{"compound": "AgBa2Sb", "space_group": "Amm2", "method": "HSE06", "computed bandgap energy [eV]": 0.00}
{"compound": "SnAgSr2", "space_group": "Fm-3m", "method": "r2SCAN", "R(450 nm) [%]": 58, "R(550 nm) [%]": 42, "R(633 nm) [%]": 51, "R(650 nm) [%]": 52}
{"compound": "Zn3Ag8Sr3", "space_group": "C2/m", "method": "r2SCAN", "⟨q_Bader⟩(Sr) [e]": 1.38, "⟨q_Bader⟩(Ag) [e]": -0.50, "⟨q_Bader⟩(Zn) [e]": -0.05}
{"compound": "Ga2Rh4MgSc", "space_group": "P4/mmm", "method": "r2SCAN", "R(450 nm) [%]": 41, "R(550 nm) [%]": 52, "R(633 nm) [%]": 52, "R(650 nm) [%]": 51}